Formula & System & Functional & Remark & Result \\
\hline
α-cristobalite SiO2(101) with 4.9 single silanols per nm² & C atom (in C4H14N3Sn; bonded to 3 H and N; one of 4 alike) of the adsorbed product of the step O-Sn(NMe2)3* + NH3 → O-Sn(NH2)(NMe2)2* + HNMe2 (earlier: Sn(NMe2)4 binds at O-H and loses NMe2 as HNMe2), coverage 0.61 per nm² & r²SCAN on r²SCAN+rVV10 geometries & the product may have lower forms & Bader charge of C (ground state) 0.31 e; Bader charge of C (with the core hole, counting its charge) -0.76 e; adsorbate's gain of Bader electrons with the core hole (which overstates the charge transfer) 0.07; range of the initial-state C 1s shifts over the like atoms (highest less lowest) 0.24 eV \\
bare Cu(111) & C atom (in C2H6ClSi; bonded to 3 H and Si; one of 2 alike) of reacted SiMe2Cl2 (split into C2H6ClSi (on Cu) and Cl (on Cu)), coverage 1.14 per nm² & r²SCAN on r²SCAN+rVV10 geometries & other products may be lower & Bader charge of C (ground state) -0.78 e; Bader charge of C (with the core hole, counting its charge) -1.41 e; adsorbate's gain of Bader electrons with the core hole (which overstates the charge transfer) 0.56 \\